Crystal	Case	Theory	Remark	Result
hexagonal CaIn2P2(10-10)/rhombohedral TlSbTe2(10-11)	-	r2SCAN+rVV10 with HSE06 band edges	-	VBO (film − the substrate) 0.24 eV
As_Ge or As_Si substitutional defect at the PtSi(110)/Si0.5Ge0.5(111) interface	1.25×10¹⁴ cm⁻²	r2SCAN	a nearly equal site gives another shift; the Fermi level reaches a band edge; a lone dopant may differ; an idealized interface; this method failed its lab check	barrier height for electrons (ΦB,n) 0.66 eV; hole Schottky barrier height -0.07 eV
Cr(110) on Li2SiO3(100) (lithium metasilicate structure)	-	r2SCAN+rVV10 with HSE06 band edges	-	Schottky barrier height for electrons 2.48 eV
Fm-3m PbSe(100) on P4/nbm BaAl2Te4(100)	-	r2SCAN+rVV10	-	ideal work of separation 0.24 J m⁻²; shortest film–substrate distance 3.41 Å; interface dipole potential -0.04 eV
I4/mmm Bi2O2Se(103) on Pm-3m CsPbBr3(110)	-	r2SCAN+rVV10	-	ideal work of separation 0.40 J m⁻²; shortest film–substrate distance 2.44 Å; interface dipole potential -0.58 eV
P42/mnm Ti2N(110) on C2/c Y2GeO5(20-1)	-	r2SCAN+rVV10	-	shortest film–substrate distance 1.87 Å; interface dipole potential 0.75 eV
P42/nmc HfO2(001) on R-3c IrF3(10-14)	-	r2SCAN+rVV10 with HSE06 band edges	-	VBO (film − the substrate) -2.00 eV; CBO (film − the substrate) 1.08 eV
fluorite-type PrH2(111) on CaFe2O4-type SrY2O4(001)	-	r2SCAN+rVV10 with HSE06 band edges	this method failed a lab check: a barrier's change between two metals on one substrate; 4f levels left out	Schottky barrier height for electrons 0.68 eV; Schottky barrier height for holes 4.62 eV
Ga in place of Ge or Si at the interface of Ge on Si(001)	1.69×10¹⁴ per cm²	r2SCAN	-	dopant segregation energy (interface minus Si bulk) -0.53 eV; dopant segregation energy (interface minus Ge bulk) 0.11 eV; partition energy ΔE_part (in Ge relative to in Si) -0.64 eV
tetragonal ZnSnP2(110)/tetragonal AlGaAs2(100) [zincblende (110)]	-	HSE06	not checked against measurements	VBO (film − the substrate) -0.09 eV; CBO (film − the substrate) -0.13 eV
F-43m BeTe(110) on P-4m2 AlGaAs2(112) [zincblende (110)], fit 4	-	r2SCAN+rVV10	this method missed its lab check	VBO (film − the substrate) -0.02 eV; CBO (film − the substrate) 0.64 eV
VAu2 on GaAs(100)	-	r2SCAN	-	interface energy 0.78 J m⁻²
amorphous SiO2/largely crystalline HfO2 with a mixed oxide layer of 50% Lu and 50% Nb	-	r2SCAN	a learned potential made the glass	change in threshold voltage 0.104 V; Δt (thickness added to the stack) 2.898 Å; formation energy E_f per cation (crystalline oxide reference) 0.075 eV
Ir(110)/ML GeS	-	r2SCAN+rVV10 with HSE06 band edges	the sheet didn't stay whole; this method failed a lab check: a barrier's change between two contacts, against spectra	Schottky barrier height for electrons 0.628 eV; Schottky barrier height for holes 1.771 eV
bcc Mo(110)/cubic Bi2Sn2O7(110) interface	-	r2SCAN+rVV10	this method failed a lab check: work of separation	ideal work of separation 2.44 J m⁻²
TeO2(101)–Cr(110) interface	-	r2SCAN+rVV10	the interface didn't stay intact; this method failed its lab check	ideal work of separation 3.05 J m⁻²; work of adhesion Wad (at most 2γ_metal) 3.05 J m⁻²; wetting angle θ 92 degrees